{"formula": "Co3Si7", "sg": "Im-3m", "case": "point defect Ge(Si) (4-fold site), 3.57% Ge", "xc": "DFT-PBEsol", "calculated HOMO-LUMO gap [eV]": 0.133}
{"formula": "Ta3Nb4N7", "sg": "P3m1", "case": "point defect Bi(Ta) (site 3 of 3), 16.7% Bi", "xc": "DFT-PBEsol", "calculated HOMO-LUMO gap [eV]": 0.000}
{"formula": "GeSi5", "sg": "Pmm2", "case": "point defect B(Si) (site 3 of 7), 10% B", "xc": "AM05", "calculated HOMO-LUMO gap [eV]": 0.000}
{"formula": "Na2Li2IrO4", "sg": "C2/m", "case": "neutral O vacancy (3-fold site), 27-atom cell", "xc": "HISS", "calculated HOMO-LUMO gap [eV]": 2.197, "total spin moment per cell [μB]": 3, "maximum local spin moment [μB]": 0.645}
{"formula": "Ge5Si9C2", "sg": "Pm", "case": "point defect In(Si) (site 4 of 9), 1 in 18", "xc": "hybrid DFT (HSE06)", "calculated HOMO-LUMO gap [eV]": 0.000}
{"formula": "ZnIn2VO6", "sg": "P1", "case": "neutral vanadium-on-indium antisite (site 1 of 2), 30-atom cell", "xc": "hybrid DFT (HSE06)", "calculated HOMO-LUMO gap [eV]": 2.344, "total spin moment per cell [μB]": 5, "maximum local spin moment [μB]": 1.656}
{"formula": "Cd5Zn3S6Te2", "sg": "R3m", "case": "point defect Sb(Cd) (site 5 of 5), 1 in 15", "xc": "DFT (LDA)", "remark": "doubtful: the moment doesn't fit the electron count, so bands are partly filled on this k-mesh", "calculated HOMO-LUMO gap [eV]": 0.000}
{"formula": "In2AlPSb2", "sg": "P3m1", "case": "neutral Sb vacancy (site 1 of 4), 48-atom cell", "xc": "hybrid DFT (HSE06)", "calculated HOMO-LUMO gap [eV]": 0.000, "total spin moment per cell [μB]": 0.997, "maximum local spin moment [μB]": 0.063}
{"formula": "PbSe2", "sg": "I4/mcm", "case": "As substituting for Se, 1 in 16", "xc": "vdW-DF3-opt2", "calculated HOMO-LUMO gap [eV]": 0.000}
{"formula": "Hg6SSe5", "sg": "P1", "xc": "DFT-PBEsol", "calculated HOMO-LUMO gap [eV]": 0.000}
{"formula": "CsYZnTe3", "sg": "Cmcm", "case": "Ni substituting for Zn, 1 in 6", "xc": "hybrid DFT (HSE06)", "calculated HOMO-LUMO gap [eV]": 1.296, "total spin moment per cell [μB]": 2, "maximum local spin moment [μB]": 1.480}
{"formula": "BaCuN", "sg": "P-1", "case": "point defect P(N) (site 1 of 2), 1 in 12", "xc": "DFT (r2SCAN)", "calculated HOMO-LUMO gap [eV]": 0.000}
{"formula": "KNa2YI6", "sg": "R3", "case": "neutral point defect H(i), 30-atom cell", "xc": "optB88-vdW", "calculated HOMO-LUMO gap [eV]": 0.726}
{"formula": "Hf4ZrS10", "sg": "P-3m1", "case": "point defect Nb(Hf) (site 1 of 2), 1 in 12", "xc": "r²SCAN+D3(BJ)-ATM", "calculated HOMO-LUMO gap [eV]": 0.000}
{"formula": "Ca2CoCuN2", "sg": "Pmmm", "case": "neutral point defect V(Co), 24-atom cell", "xc": "hybrid DFT (HSE06)", "calculated HOMO-LUMO gap [eV]": 1.377, "total spin moment per cell [μB]": 3, "maximum local spin moment [μB]": 2.292}
{"formula": "Cs6Tl3Ti3Br16Cl2", "sg": "Cm", "case": "close pair", "xc": "hybrid DFT (HSE06)", "calculated HOMO-LUMO gap [eV]": 2.626, "total spin moment per cell [μB]": 3, "maximum local spin moment [μB]": 0.919}
{"formula": "In6AlAs2Sb5", "sg": "Cm", "case": "neutral point defect V(In) (site 4 of 6), 42-atom cell", "xc": "B3LYP", "calculated HOMO-LUMO gap [eV]": 0.000}
{"formula": "Ti2Cl3I3", "sg": "Amm2", "case": "Ru substituting for Ti, 1 in 8", "xc": "DFT (LDA)", "calculated HOMO-LUMO gap [eV]": 0.000}
{"formula": "HfZr2TiSe8", "sg": "P3m1", "case": "point defect P(Se) (site 7 of 8), 1 in 32", "xc": "DFT (LDA)", "calculated HOMO-LUMO gap [eV]": 0.000}
{"formula": "RaCd2P2", "sg": "I4/mmm", "case": "neutral point defect Cd(i), 25-atom cell", "xc": "MS-PBEl", "calculated HOMO-LUMO gap [eV]": 0.000}
{"formula": "HfTi7Al2N6", "sg": "P3m1", "xc": "r²SCAN+rVV10", "calculated HOMO-LUMO gap [eV]": 0.000}
{"formula": "Mg2Pb2SnS5", "sg": "C2/m", "case": "point defect Al(Mg), 1 in 6", "xc": "r²SCAN+SOC", "calculated HOMO-LUMO gap [eV]": 0.000}
{"formula": "hexagonal Ga2S3", "case": "point defect Bi(S) (site 3 of 3), 1 in 18", "xc": "DFT-PBEsol", "calculated HOMO-LUMO gap [eV]": 0.065}
{"formula": "In5AlAs4Sb2", "sg": "P3m1", "case": "point defect Pb(In) (site 2 of 5), 1 in 15", "xc": "DFT-PBEsol", "calculated HOMO-LUMO gap [eV]": 0.000}
{"formula": "Zn7S5SeTe", "sg": "R3m", "case": "neutral point defect V(Zn) (site 6 of 7), 42-atom cell", "xc": "hybrid DFT (HSE06)", "calculated HOMO-LUMO gap [eV]": 0.000}
{"formula": "In8P5As3", "sg": "P3m1", "case": "neutral point defect V(As) (site 2 of 3), 48-atom cell", "xc": "hybrid DFT (HSE06)", "calculated HOMO-LUMO gap [eV]": 0.000, "maximum local spin moment [μB]": 0.075}
{"formula": "Mg2Cd3S3Te2", "sg": "Cm", "xc": "rVV10", "calculated HOMO-LUMO gap [eV]": 0.041}
{"formula": "CsIn3", "sg": "F222", "case": "neutral point defect V(Cs) (16-fold site), 24-atom cell", "xc": "hybrid DFT (HSE06)", "calculated HOMO-LUMO gap [eV]": 0.000}
{"formula": "AgCuHgSiSe4", "sg": "I-4", "xc": "DFT-PBEsol", "calculated HOMO-LUMO gap [eV]": 0.000}
{"formula": "BaSrAg2P2", "sg": "P-3m1", "case": "point defect Ge(P), 1 in 8", "xc": "DFT (r2SCAN)", "remark": "doubtful: the moment doesn't fit the electron count, so bands are partly filled on this k-mesh", "calculated HOMO-LUMO gap [eV]": 0.000}
{"formula": "PdSe6Br2", "sg": "P-1", "case": "point defect Te(Br), 1 in 6", "xc": "DD-r²SCANH", "calculated HOMO-LUMO gap [eV]": 0.700, "total spin moment per cell [μB]": 1, "maximum local spin moment [μB]": 0.325}
{"formula": "InRhF6", "sg": "R-3", "case": "Mn substituting for Rh, 1 in 4", "xc": "DD-RSH-CAM", "calculated HOMO-LUMO gap [eV]": 6.698, "maximum local spin moment [μB]": 3.795}